First-principles data

Compound	Symmetry	Functional	C_abs/V of a small sphere in water (400–700 nm) [μm²/μm³]	C_abs/V of a small sphere in water (700–1350 nm) [μm²/μm³]
MgAg2Ga2	I4/mmm	DFT (r2SCAN)	9.4	3.0
GeN₂SnY₄	#187	DFT (r2SCAN)	22	5.1
Pd₄Pt₃Zr	#71	DFT (r2SCAN)	13	3.3
BiCuYb	#194	DFT (r2SCAN)	13	4.0
Ta5W6Mo	Immm	DFT (r2SCAN)	13	4.4
CaPtGe3	I4mm	DFT (r2SCAN)	13	5.1
CrSi₄W	#123	DFT (r2SCAN)	4.0	1.6
Cu₂Ge₂Tb	#139	DFT (r2SCAN)	16	5.6
Al₂Cu₂Sr	#139	DFT (r2SCAN)	25	4.3
Cu₆Ga₆Sr	#71	DFT (r2SCAN)	13	3.4
AuCaNiSi₂	#119	DFT (r2SCAN)	21	7.7
AgMgPtZn	#216	DFT (r2SCAN)	33	1.2